Crystal & Symmetry & System & Theory & Remark & Energy of formation [eV] \\
\hline
ZrRuCo2B & P4/mmm, #123 & neutral ruthenium on the cobalt site, 30-atom cell, μ_i = μ_i(pure element) & BEEF-vdW & doubtful: it includes the strain energy of another functional's geometry & 0.12 \\
CsCuF3 & I4/mcm & neutral H interstitial, 30-atom cell, from the pure elements & DFT (r2SCAN) & - & 0.03 \\
ordered In0.75Al0.25Sb & C2, #5 & neutral aluminum vacancy defect, 48-atom cell, μ_i = μ_i(pure element) & DFT-LDA & doubtful: it includes the strain energy of another functional's geometry & 2.49 \\
Ga6NPAs4 & Cm, #8 & neutral gallium vacancy defect (site 4 of 6), 36-atom cell, μ_i = μ_i(pure element) & r2SCAN+rVV10 & - & 3.72 \\
SnTeS4 & - & neutral tellurium vacancy defect in a sheet, 36-atom cell, μ_i = μ_i(pure element) & DFT (r2SCAN) & - & 3.03 \\
InGaS3 & P61, #169 & neutral sulfur vacancy defect (site 1 of 3), 30-atom cell, μ_i = μ_i(pure element) & PBEsol+D3(BJ) & doubtful: it includes the strain energy of another functional's geometry & 2.84 \\
TiMnO4 & P21/c, #14 & neutral titanium on the manganese site, 36-atom cell, μ_i = μ_i(pure element) & r2SCAN+rVV10 & doubtful: it includes the strain energy of another functional's geometry & -3.89 \\
In3Al3P2As4 & C222, #21 & neutral arsenic on the aluminum site (next to 4 As), 24-atom cell, μ_i = μ_i(pure element) & DFT (PBEsol) & - & 2.32 \\